First-principles data

| compound | space group | case | theory | temperature coefficient of the phonon-limited resistivity at 300 K (r2SCAN, with any spin-orbit correction) [% per K] |
|---|---|---|---|---|
| CaAuGa | #62 | - | Ziman's formula (on r2SCAN's electron-phonon coupling, with PBEsol's spin-orbit correction) | 0.349 |
| NaAuGe | #62 | spin-orbit: if heavy | Ziman's formula (on r2SCAN's electron-phonon coupling, with PBEsol's spin-orbit correction) | 0.346 |
| CaPt$_{4}$In$_{6}$ | #121 | - | Ziman's formula (on r2SCAN's electron-phonon coupling, with PBEsol's spin-orbit correction) | 0.346 |
| Lu$_{2}$C | #166 | - | Ziman's formula (on r2SCAN's electron-phonon coupling, with PBEsol's spin-orbit correction) | 0.384 |
| Hf$_{4}$C$_{3}$N | #166 | - | Ziman's formula (on r2SCAN's electron-phonon coupling, with PBEsol's spin-orbit correction) | 0.489 |
| Hf$_{3}$Te$_{2}$ | #139 | - | Ziman's formula (on r2SCAN's electron-phonon coupling, with PBEsol's spin-orbit correction) | 0.342 |
| Ni$_{2}$Sb$_{3}$Te | #6 | - | Ziman's formula (on r2SCAN's electron-phonon coupling, with PBEsol's spin-orbit correction) | 0.356 |
| PtAlGe | #216 | - | Ziman's formula (on r2SCAN's electron-phonon coupling, with PBEsol's spin-orbit correction) | 0.363 |
| Heusler Cu$_{2}$HfAl | - | - | Ziman's formula (on r2SCAN's electron-phonon coupling, with PBEsol's spin-orbit correction) | 0.353 |
| Na5Sn2 | R-3m | - | Ziman's formula (on r2SCAN's electron-phonon coupling, with PBEsol's spin-orbit correction) | 0.343 |
| Sn$_{4}$SbSe$_{7}$ | #164 | spin-orbit: if heavy | Ziman's formula (on r2SCAN's electron-phonon coupling, with PBEsol's spin-orbit correction) | 0.340 |
| Ta$_{2}$NiAs | #11 | - | Ziman's formula (on r2SCAN's electron-phonon coupling, with PBEsol's spin-orbit correction) | 0.359 |